With r²SCAN+rVV10, we obtain for the KCuO<sub>2</sub> (010)/KN<sub>3</sub> (112) interface a work of interfacial separation of 0.338 J/m², a d<sub>min</sub> (film–substrate) of 2.67 Å and an interface dipole (ID) of -1.89 eV.
With r²SCAN+rVV10, we obtain for the cubic CdS (110)/LaSF (101) interface, coincidence cell 4 a work of interfacial separation of 0.629 J/m², a d<sub>min</sub> (film–substrate) of 2.42 Å and an interface dipole (ID) of 0.242 eV.